DFT results

cleavage of the Si–Ge bond by HF in water for the Si(SiH3)2(OH)-GeH3 cluster model of SiGe, 3 added explicit waters, c(etchant) = 1 mol/L, along the associative path by PBE0-D3(BJ)/SMD//B3LYP-D4 (remark: this method missed its lab check; in ωB97M-V/SMD it lies below a neighboring minimum, so is no barrier from that side) => ΔG(TS3, 2 H transfers) vs. separated reactants at 25 °C 59.8 kJ/mol
F⁻-mediated Si–Si scission of Si(GeH3)2(OH)-SiH3 (a cluster representing SiGe) in aqueous medium, 3 added explicit waters, c(etchant) = 1 mol/L, along the associative path by ωB97M-V/C-PCM//B3LYP-D4 (remark: this method missed its lab check; in ωB97M-V/SMD it lies below a neighboring minimum, so is no barrier from that side) => ΔG‡ for H transfer via TS3 measured from the separated reactants at 25 °C 46.0 kJ/mol